Calculated properties

MgSn3Cd2O6 in P4mm by r2SCAN => hole conductivity effective mass (directional harmonic mean) 0.871 m0
Ge<sub>2</sub>TiSnO<sub>6</sub> in P4mm, no. 99 by WC => electron band mass 0.48 m0
1T-SnSe<sub>2</sub>, P = 6 GPa by LDA => frequency of the lowest Γ-point optical mode (negative values denote imaginary frequencies) 156.7 1/cm
SiVN<sub>2</sub>F<sub>2</sub> in Pm, no. 6 by PBEsol (remark: doubtful) => formation energy per atom -1.74 eV/atom
Sn<sub>2</sub>Ge<sub>2</sub>SSe<sub>3</sub> in Pm, no. 6 by rev-vdW-DF2 => atomic volume 25.0 Å³ per atom
Mo<sub>2</sub>SeTe<sub>3</sub>, 2D form, uniaxially strained in-plane by +0.5%, normal to a shortest lattice vector by HSE06 (remark: doubtful) => electron affinity χ 3.42 eV
FePd3Pb2Sb2 in Cmc21 by PBE => net spin moment 0.33 Bohr magnetons per atom
WCo2Al in Fm-3m, spins ferromagnetic by SCAN => calculated energy band gap 0.00 eV
YSc<sub>2</sub>N<sub>3</sub> in P4/mmm, no. 123, (100) plane strained biaxially by -0.75% by LDA => atomic volume 11.9 Å³ per atom
Pb<sub>2</sub>ZrTiO<sub>6</sub> in P4mm, no. 99, (100) plane strained biaxially by -2% by PBEsol => hole conductivity effective mass (directional harmonic mean) 0.503 m0, energy relative to the unstrained structure 8.037 meV/atom, direction-averaged in-plane stress σ<sub>ip</sub> (positive for tension) -4.636 GPa
Eu<sub>3</sub>Co<sub>7</sub>Ni<sub>2</sub>Ga<sub>6</sub> in Amm2, no. 38 by PBE+U => atomic volume 15.8 Å³ per atom
RuNiAl2 in P4/mmm, +1.6% uniaxial strain along [001], other dimensions held by PBE => frequency of the lowest Γ-point optical mode (negative values denote imaginary frequencies) 154.2 1/cm